Computed values

[WC] trigonal AgGaO2 (11-20) surface (P3m1, trigonal), 8.0 Å film (remark: doubtful: the cells may differ in a second way, such as a distortion that only some of them made, so their differences needn't come from the stated change): electron affinity (EA) = 5.39 eV
[optB88-vdW] WMoSe4, sheet: electron affinity (EA) = 5.27 eV
[PBEsol] MgCd4SSe4 (Imm2), (100) surface, 6.4 Å film: electron affinity (EA) = 4.09 eV
[r2SCAN] AgReO4 scheelite (0 0 1) surface, 11.6 Å film: electron affinity (EA) = 4.94 eV
[HSE06@PBE] orthorhombic Na2MgCl4 (1 0 0) surface (Pbam, orthorhombic), 6.9 Å film: electron affinity (EA) = 2.65 eV
[r2SCAN] orthorhombic Pb3S2Se (0 0 1) surface (Immm, orthorhombic), 19.0 Å film: electron affinity (EA) = 4.00 eV
[PBE] orthorhombic GeSiO4 (1 1 0) surface (C2221, orthorhombic), 5.1 Å film: electron affinity (EA) = 4.19 eV
[HSE06@PBE] 3R-MoSSe (R3m), sheet, 2 layers (remark: doubtful): electron affinity (EA) = 3.20 eV
[PBEsol] In2GaAl2Sb5 (Imm2), (100) surface, 9.1 Å film: electron affinity (EA) = 3.73 eV
[PBEsol] α-quartz SiO2 (P3121), (10-10) surface, 5.7 Å film: electron affinity (EA) = 5.17 eV; vs measured: SiO2 (amorphous): electron affinity 0.9 eV (300 K, approximate)
[r2SCAN] TlYS2 (R-3m), (11-20) surface, 4.0 Å film: electron affinity (EA) = 2.81 eV
[PBE] tetragonal GaAl2P3 (1 0 0) surface (I-4m2, tetragonal), 5.8 Å film: electron affinity (EA) = 5.07 eV
[PBE+U+D3(BJ)] Cu3In2AlO6 (C2/m), (100) surface, 21.1 Å film: electron affinity (EA) = 5.56 eV
[LDA] monoclinic InGaO3 (1 0 0) surface (C2/m, monoclinic), 19.0 Å film: electron affinity (EA) = 5.32 eV
[PBE+D4] KF (Fm-3m), (001) surface, 8.1 Å film: electron affinity (EA) = 0.68 eV
[PBE] orthorhombic GaAl3N4 (1 0 0) surface (Pmn21, orthorhombic), 7.8 Å film: electron affinity (EA) = 3.23 eV
[PBEsol] scheelite-type CaMoO4 (0 0 1) surface (I41/a, tetragonal), 8.7 Å film: electron affinity (EA) = 4.24 eV
[r²SCAN+D3(BJ)] Li3As (P6/mmm), (11-20) surface, 6.8 Å film: electron affinity (EA) = 3.14 eV
[LDA] orthorhombic Ga3Al2AsSb4 (1 0 0) surface (Imm2, orthorhombic), 6.4 Å film: electron affinity (EA) = 4.81 eV
[HSE06] orthorhombic SnS (0 1 0) surface (Pnma, orthorhombic), 4.0 Å film: electron affinity (EA) = 3.71 eV; vs measured: SnS (Pnma): electron affinity 3.65 eV (single crystal, 300 K, XPS and IPES)
[MS2] wurtzite SiGe (P63mc), (11-20) surface, 5.9 Å film, hydrogen-capped: electron affinity (EA) = 2.75 eV
[HSE06] zinc-blende InSb (1 1 0) surface (F-43m, cubic), 13.9 Å film: electron affinity (EA) = 3.67 eV; vs measured: electron affinity 4.59 eV (single crystal, (110) face, photoelectric threshold minus gap)
[r2SCAN] ferroelectric NaNO2 (0 1 0) surface, 10.8 Å film: electron affinity (EA) = 4.27 eV
[LAK] monoclinic MgSn2O3 (0 1 0) surface (P21/m, monoclinic), 4.0 Å film: electron affinity (EA) = 2.26 eV